{"compound": "La₅Pb₃Sb", "space_group": "P6₃/mcm, hexagonal", "system": "neutral V_Sb, periodic cell with 36 atoms", "method": "HSE03", "average DOS within approximately ±0.4 eV of the Fermi level [states/eV per atom]": 0.673}
{"compound": "SrAu₃Zn₂", "space_group": "P6/mmm, hexagonal", "system": "Li_Zn, 8.33% Li-doped", "method": "PBEsol+D3(BJ)", "average DOS within approximately ±0.4 eV of the Fermi level [states/eV per atom]": 0.382}
{"compound": "YbNi2Ge2", "space_group": "I4/mmm", "method": "r²SCAN", "remark": "doubtful", "average DOS within approximately ±0.2 eV of the Fermi level [states/eV per atom]": 1.416}
{"compound": "BaSr₂ZnF₈", "space_group": "P2/m, monoclinic", "system": "neutral V_Sr, pure-element reservoirs, 36-atom supercell", "method": "r2SCAN+rVV10", "remark": "doubtful: it includes the strain energy of another functional's geometry", "E_form [eV]": 13.27}
{"compound": "BaY₂Ag₃ (110) surface", "space_group": "P4/mmm, tetragonal", "system": "7.9 Å thick layer", "method": "GGA-PBEsol", "average DOS within approximately ±0.2 eV of the Fermi level [states/eV per atom]": 1.051}
{"compound": "PdPt₃S₄", "space_group": "P4₂/m, tetragonal", "system": "P_S, 1/16 substitution", "method": "vdW-DF2", "remark": "doubtful: it includes the strain energy of another functional's geometry", "substitution energy [eV]": 0.34}
{"compound": "Mg2ScCu", "space_group": "P4mm", "system": "neutral Cu vacancy, 32-atom cell, from the pure elements", "method": "SevenNet-0 (machine-learned potential)", "E_form [eV]": 0.77}
{"compound": "Ag₁₁CuSn₃Sb", "space_group": "Pmm2, orthorhombic", "method": "optB88-vdW", "average DOS within approximately ±0.4 eV of the Fermi level [states/eV per atom]": 0.263}
{"compound": "ordered Sn₀.₄Ge₀.₆", "space_group": "C2/m, monoclinic", "system": "B_Ge (site 2 of 3), 1/18 substitution", "method": "LDA", "average DOS within approximately ±0.4 eV of the Fermi level [states/eV per atom]": 0.130}
{"compound": "KBiSSe (112̄0) surface", "space_group": "R3m, rhombohedral", "system": "10.4 Å thick layer", "method": "GGA-PBEsol", "electron affinity χ [eV]": 3.24}
{"compound": "InGaSe₃ (010) surface", "space_group": "Cc, monoclinic", "system": "6.0 Å thick layer", "method": "HSE", "calculated band-gap energy [eV]": 2.41}
{"compound": "CaLa₄Te₅", "space_group": "I4/m, tetragonal", "system": "neutral Nᵢ, pure-element reservoirs, 30-atom supercell", "method": "r²SCAN", "E_form [eV]": -1.82}